Calculated properties

| crystal | space group | system | theory | remark | result |
|---|---|---|---|---|---|
| TlPS3 | Immm, no. 71 | - | HISS | - | calculated widest gap near the Fermi level 3.321 eV; calculated gap between filled and empty levels 3.321 eV |
| Ti2WRh intermetallic | - | (110) slab, thickness ~9 Å, Hf replacing the outermost Ti atoms | HSE06 hybrid DFT | - | calculated band gap 0.00 eV |
| Ti3Ru2 intermetallic | P4/mmm, no. 123 | (101)-oriented surface, t_film = 9.0 Å | r2SCAN meta-GGA | - | density of states within about 0.2 eV of the Fermi level 0.743 states/eV per atom |
| AuAsO4 | I-4, no. 82 | neutral arsenic vacancy, periodic cell with 48 atoms | r2SCAN meta-GGA | - | mean outward shift of the defect site's first shell of neighbours 0.198 Å; largest shift of a host atom 0.243 Å |
| rubidium potassium zinc phosphide RbKZn2P2 | P-3m1, no. 164 | (11-20)-oriented surface, t_film = 6.1 Å | MACE-MPA-0+D3(BJ) (machine-learned potential) | - | surface energy 0.70 J/m2 |
| CsRbSn2O3 | R-3m | neutral Sn vacancy, 28-atom cell | DD-r²SCANH | doubtful: a hybrid seldom loses a moment, so this one has probably kept a false state from its start | calculated widest gap near the Fermi level 2.486 eV; net spin moment of the cell 0.000 μB; largest spin moment on one atom 0.000 μB |
| CuBSe2 | Pna21 | - | r2SCAN meta-GGA | - | electron effective mass 0.53 m_e |
| NiCu6Ru2 intermetallic | Immm, no. 71 | - | r2SCAN meta-GGA | - | density 9.868 g/cm³; mean distance to the nearest neighbour 2.451 Å; lattice constant a 3.733 Å; lattice constant b 7.450 Å; lattice constant c 7.770 Å; mean distance from Cu to its 12 nearest neighbours 2.572 Å |